[r2SCAN+rVV10] Sr3PbSe4 in Cmcm: magnetic moment = 0.00 μB/atom
[r2SCAN+rVV10] CsNaPbF6 in P312: magnetic moment = 0.00 μB/atom
[r2SCAN meta-GGA] YPaO4 in P4/mmm: magnetic moment = 0.00 μB/atom
[r2SCAN meta-GGA] CoSc2VN4 in P1: magnetic moment = 0.03 μB/atom
[HSE06 hybrid DFT] SrCa2In2N4 in C2/m: magnetic moment = 0.00 μB/atom
[r2SCAN meta-GGA] KNaTiF6 in F-43m: magnetic moment = 0.00 μB/atom
[r2SCAN+U] MnZrO3 in R-3: magnetic moment = 0.00 μB/atom
[r2SCAN meta-GGA] BaHfAl in Cmcm: magnetic moment = 0.01 μB/atom
[r2SCAN meta-GGA] BaYO(BO3) in P-62m: magnetic moment = 0.00 μB/atom
[r2SCAN meta-GGA] CuNbO4 in I4/mcm: magnetic moment = 0.00 μB/atom
[r2SCAN meta-GGA] Hf3O4H4 in P2/c: magnetic moment = 0.00 μB/atom
[r2SCAN meta-GGA] MgNiTi4N6 in P21/m (remark: the magnetic order is undecided): magnetic moment = 0.05 μB/atom